First-principles data

According to LDA, trigonal TaSiC₂ [P3m1, no. 156] (+1.5% biaxial strain in the (0001) plane) (remark: doubtful) has a mean density of states in a window of roughly ±0.4 eV centred on E_F of 0.179 states/eV per atom.